Computed values

amorphous InGaZnO4 of low density (5.24 g/cm³), Zn atom (bonded to 4 O; 3.51 Å from the defect) at interstitial H (charge -1; as H on metal; nearest metals Zn at 1.6 Å, Zn at 2.6 Å, Ga at 2.7 Å, Zn at 3.1 Å and In at 3.1 Å) by DFT (r2SCAN) (remark: not checked against measurements; a learned potential made the glass; usually not the lowest form at this charge; without the cell's charged background, about 0.2 eV higher per unit of positive charge; with the core hole its sign may differ) => Zn 1s BE shift (initial state only) vs. mean Zn BE of the defect-free film -0.27 eV, initial-state Zn 1s core-level shift (CLS) from the same atom's binding energy in the pristine structure -0.19 eV